First-principles data

Q: What does transition-state theory on rev-vdW-DF2//r2SCAN+rVV10 give for the reaction Ru(tmm)(CO)3 → Ru(CO)3* + tmm* (Ru(tmm)(CO)3 = tricarbonyl(trimethylenemethane)ruthenium) at a full inhibitor layer of octylphosphonic acid (bound by OctPO3H2 → PC8H18O3* + ½ H2; 5.4 per nm²) on bare copper(111) (1.48 nm² cell, gas at 10 Pa) (remark: not checked against measurements; a structure isn't fully relaxed; a surface atom is drawn up, over an unknown barrier; from a constrained structure, not a true saddle; its electronic state is in doubt; the final products' energy is unknown; the inhibitors move aside, over an unknown barrier; with estimated vibrations)?
A: The log10 of the net rate per site in s⁻¹, ignoring competing reactions (150 °C) is -51.5, the log10 of the net rate per site in s⁻¹, ignoring competing reactions (250 °C) is -41.7 and the log10 of the net rate per site in s⁻¹, ignoring competing reactions (350 °C) is -35.1.

Q: What does transition-state theory on optB88-vdW//r2SCAN+rVV10 give for the reaction Ru(tmm)(CO)3 → Ru(tmm)(CO)2* + CO* (Ru(tmm)(CO)3 = tricarbonyl(trimethylenemethane)ruthenium) at a full inhibitor layer of butylsilane (bound by SiH3(nBu) → SiC4H11* + ½ H2; 5.6 per nm²) on clean (100)-oriented TiN surface (1.78 nm² cell, gas at 10 Pa) (remark: not checked against measurements; from a constrained structure, not a true saddle; with estimated vibrations)?
A: The log10 of the reaction probability per collision (250 °C) is -59.2.

Task: estimate the transition-state theory on ωB97M-V//r2SCAN+rVV10 result for the reaction O-H* + SiH2I2 → O-SiHI2* + H2 at a full inhibitor layer of (dimethylamino)trimethylsilane (bound by SiMe3(NMe2) + H* → SiC3H9* + C2H7N; 2.8 per nm²), less one molecule per cell, on OH-terminated amorphous SiO₂ (4.1 OH nm⁻²) (1.45 nm² cell, gas at 10 Pa) (remark: not checked against measurements; a higher saddle may lie on the way; an unconfirmed saddle; one patch of a glass that a learned potential made; the slab has a lower form; with estimated vibrations).
Answer: log10 of the rate constant of the reaction from the adsorbed state in s⁻¹ (400 °C) -1.2

Q: What does transition-state theory on r2SCAN+rVV10 give for the reaction MoH2(C5H5)* + H2 → MoH3(C5H5)* + H* (with that H on an atom that held the fragment) on hydroxylated monoclinic ZrO2(-111), with 4.5 bridging OH per nm², carrying the product of O-H* + MoCp2H2 → O-MoH2(C5H5)* + CpH (1.33 nm² cell, gas at 10 Pa) (remark: not checked against measurements; a higher saddle may lie on the way; an unconfirmed saddle; from a constrained structure, not a true saddle; the product can fall back, so it assumes a further step that takes 1 s)?
A: The log10 of the net rate per site in s⁻¹, ignoring competing reactions (150 °C) is -4.4, the log10 of the net rate per site in s⁻¹, ignoring competing reactions (250 °C) is -5.5, the log10 of the net rate per site in s⁻¹, ignoring competing reactions (350 °C) is -6.3 and the log10 of the net rate per site in s⁻¹, ignoring competing reactions (450 °C) is -6.9.

Task: estimate the transition-state theory on optB88-vdW//r2SCAN+rVV10 result for (1-ethyl-1,4-cyclohexadiene)(ethylbenzene)ruthenium adsorbed on amorphous WO₃ with an OH density of 4.1 nm⁻², as a model of native W oxide (1.46 nm² cell) (remark: not checked against measurements; an electron probably moves on adsorption; crowded by its periodic images; one patch of a glass that a learned potential made; the adsorbed molecule is an ion).
Answer: Arrhenius activation energy of molecular desorption (250 °C) 1.34 eV, log10 of the rate constant of molecular desorption in s⁻¹ (150 °C) 1.9, log10 of the rate constant of molecular desorption in s⁻¹ (250 °C) 5.0, log10 of the rate constant of molecular desorption in s⁻¹ (350 °C) 7.0 and log10 of the rate constant of molecular desorption in s⁻¹ (450 °C) 8.5

Task: estimate the transition-state theory on rev-vdW-DF2//r2SCAN+rVV10 result for the reaction [C4H10O3Si]H* + MoCl5 → [C4H10O3Si]MoCl4* + HCl at a full inhibitor layer of butyltrihydroxysilane (bound by Si(nBu)(OH)3 + NH2* → SiC4H11O3* + NH3; 3.4 per nm²) on a-Si₃N₄ with an areal density of 4.3 per nm² for NH₂ and 4.3 per nm² for NH (1.16 nm² cell, gas at 10 Pa) (remark: not checked against measurements; from a constrained structure, not a true saddle; its edge-sharing tetrahedra may be unusually reactive; its electronic state is in doubt; one patch of a glass that a learned potential made; the slab has a lower form; with estimated vibrations).
Answer: Arrhenius activation energy of the reaction from the adsorbed state (400 °C) 0.92 eV and log10 of the rate constant of the reaction from the adsorbed state in s⁻¹ (400 °C) 3.8

Task: estimate the HSE06-D3(BJ)//r2SCAN+rVV10 result for HfCl4 adsorbed on a full inhibitor layer of butanethiol (bound by BuSH + NH2* → C4H9S* + NH3; 3.8 per nm²), less one molecule per cell, on aminated m-HfO₂(001) (3.8 μ-NH₂ and 3.8 μ-OH per nm²) (1.06 nm² cell) (remark: not checked against measurements; the slab has a lower form).
Answer: molecular adsorption energy (negative if bound) -2.43 eV

Q: What does transition-state theory on ωB97M-V//r2SCAN+rVV10 give for the reaction O-H* + Ru(EtCp)(NC4H4) → O-Ru(NC4H4)* + EtCpH (Ru(EtCp)(NC4H4) = (ethylcyclopentadienyl)(pyrrolyl)ruthenium) on OH-terminated amorphous Al₂O₃ (7.2 OH nm⁻²) (1.11 nm² cell, gas at 10 Pa) (remark: r2SCAN+rVV10 missed its lab check on sticking probabilities; a lower path may exist; an upper limit; one patch of a glass that a learned potential made; the slab has a lower form)?
A: The log10 of the net rate per site in s⁻¹, ignoring competing reactions (150 °C) is -22.3, the log10 of the net rate per site in s⁻¹, ignoring competing reactions (250 °C) is -15.1 and the log10 of the net rate per site in s⁻¹, ignoring competing reactions (450 °C) is -8.9.

Task: estimate the RPBE//r2SCAN+rVV10 result for the reaction Hacac → acac* + H* (by O-H scission, with the H going to the surface's N; Hacac = acetylacetone (enol)) on bare cubic TaN(100), distorted (1.54 nm² cell) (remark: not checked against measurements; a structure isn't fully relaxed; its electronic state is in doubt; the ideal slab's distortion is peculiar to this cell).
Answer: reaction energy (from the separated reactants to the adsorbed products) -1.30 eV

Q: What does transition-state theory on r2SCAN+rVV10 give for the reaction PH2(tBu) → PH2* + tBu* (opening one of the surface's Si-Ge bonds; PH2(tBu) = (tert-butyl)phosphine) on H-covered Si₀.₅Ge₀.₅(100)-(2×1) in which both atoms of every dimer carry one H each (1.22 nm² cell, gas at 10 Pa) (remark: this method missed its lab check on sticking probabilities; a lower path may exist; one random arrangement of the alloy; with estimated vibrations)?
A: The log10 of the net rate per site in s⁻¹, ignoring competing reactions (150 °C) is -21.3, the log10 of the net rate per site in s⁻¹, ignoring competing reactions (250 °C) is -17.2, the log10 of the net rate per site in s⁻¹, ignoring competing reactions (350 °C) is -14.5 and the log10 of the net rate per site in s⁻¹, ignoring competing reactions (450 °C) is -12.7.

Q: What does RPBE//r2SCAN+rVV10 give for the reaction WF6 → WF5* + F* on bare tungsten(110) (1.13 nm² cell) (remark: not checked against measurements)?
A: The reaction energy (from the separated reactants to the adsorbed products) is -1.48 eV.

Task: estimate the transition-state theory on r2SCAN+rVV10 result for the reaction Al(iBu)3 → Al(iBu)2* + iBu* (Al(iBu)3 = triisobutylaluminium) at a full inhibitor layer of aniline (bound by aniline → C6H6N* + ½ H2; 1.9 per nm²), less one molecule per cell, on bare ruthenium(0001) (1.57 nm² cell, gas at 10 Pa) (remark: not checked against measurements; from a constrained structure, not a true saddle; with estimated vibrations).
Answer: log10 of the reverse rate constant in s⁻¹ (250 °C) 8.7 and log10 of the forward rate per site in s⁻¹, ignoring the reverse reaction (250 °C) 4.2

Task: estimate the transition-state theory on r2SCAN+rVV10 result for the reaction MoO2Cl2 → MoO2Cl* + Cl* at a full inhibitor layer of iodoethane (bound by EtI → C2H5* + I*; 2.6 per nm²) on bare Mo(110) (1.54 nm² cell, gas at 10 Pa) (remark: not checked against measurements; a higher saddle may lie on the way; from a constrained structure, not a true saddle; the inhibitors move aside, over an unknown barrier; with estimated vibrations).
Answer: log10 of the reverse rate constant in s⁻¹ (400 °C) 8.5 and log10 of the reaction probability per collision (400 °C) 0.0

Task: estimate the transition-state theory on r2SCAN+rVV10 result for the reaction O-H* + RuCp2 → O-Ru(C5H5)* + CpH (RuCp2 = bis(cyclopentadienyl)ruthenium) on OH-terminated disordered RuO₂ layer on Ru(0001) at 3.8 OH/nm², modelling native ruthenium oxide (1.57 nm² cell, gas at 10 Pa) (remark: this method missed its lab check on sticking probabilities; one patch of a glass that a learned potential made).
Answer: log10 of the net rate per site in s⁻¹, ignoring competing reactions (150 °C) -5.7, log10 of the net rate per site in s⁻¹, ignoring competing reactions (250 °C) -4.2, log10 of the net rate per site in s⁻¹, ignoring competing reactions (350 °C) -3.4 and log10 of the net rate per site in s⁻¹, ignoring competing reactions (450 °C) -2.9

Task: estimate the HSE06-D3(BJ)//r2SCAN+rVV10 result for the reaction O-H* + Hf(NMe2)4 → O-Hf(NMe2)3* + HNMe2 (Hf(NMe2)4 = tetrakis(dimethylamido)hafnium) at a full inhibitor layer of 3-hexyne (bound by hexyne + H* → C6H11*; 2.7 per nm²), less one molecule per cell, on OH-terminated a-MoO₃ (4.1 OH/nm²) as a model for molybdenum native oxide (1.46 nm² cell) (remark: not checked against measurements; a surface atom is drawn up, over an unknown barrier; one patch of a glass that a learned potential made).
Answer: reaction energy (from the separated reactants to the adsorbed products) -2.03 eV and reaction energy (from the separated reactants to the separated products) -1.36 eV

Q: What does transition-state theory on optB88-vdW//r2SCAN+rVV10 give for the reaction C5H4N* + H2O → pyridine + OH* at a full inhibitor layer of pyridine (bound by pyridine → C5H4N* + H*; 3.8 per nm²) on clean (001) surface of C54-type TiSi₂ (1.57 nm² cell, gas at 10 Pa) (remark: r2SCAN+rVV10 missed its lab check on layers' densities and losses; other bonds change too; the slab has a lower form)?
A: The log10 of the reverse rate constant in s⁻¹ (250 °C) is -6.0, the Arrhenius activation energy of desorption of the gaseous product (250 °C) is 1.49 eV and the log10 of the rate constant of desorption of the gaseous product in s⁻¹ (250 °C) is 2.7.